DFT results

Formula  Case  Functional  Remark  Result
one C atom on free-standing monolayer 1H-MoS2 with one S vacancy in the upper face  at the transition state for passing through  HSE06-D3(BJ) on r2SCAN+rVV10 geometries  bonds of the sheet break open; new bonds form within the sheet  calculated electronic bandgap at the Gamma point (periodic sheet, 80 atoms) 1.06 eV
one H2 molecule on free-standing pristine monolayer 1H-WS2  at the transition state for passing through  r2SCAN+rVV10  the gas bonds to the opening on its way, and may stay there; the molecule splits and forms again on the way  calculated electronic bandgap at the Gamma point (periodic sheet, 81 atoms) 0.25 eV